formula  symmetry  method  net moment [μB per atom]
Cs2PdF5  P4/mmm  r²SCAN  0.00
double perovskite Ba2MgWO6  Fm-3m  HSE06  0.00
BaZn2Si2  I4/mmm, No. 139  r²SCAN  0.00
NaCr3O8  C2/m, No. 12  r²SCAN+U  0.00
K2SiP2  Ibam  HSEsol  0.00
Lu2Y2Pu  R-3m, No. 166  GGA-PBE  0.00
Mn4AsCl5  P31m, No. 157  r²SCAN+U  0.00
Pt2Pb3  P63/mmc, No. 194  r²SCAN  0.00